{"formula": "ScSeCl", "case": "neutral Cl-on-Se antisite in a sheet, 36-atom cell", "xc": "HSE06", "theoretical widest gap near the Fermi level [eV]": 2.409, "theoretical gap between filled and empty levels [eV]": 0.000}
{"formula": "Hf5Zn", "sg": "P4/mmm", "case": "(110) surface, 8.9 Å film", "xc": "HSE06", "density of states within about 0.2 eV of the Fermi level [states/eV per atom]": 0.939}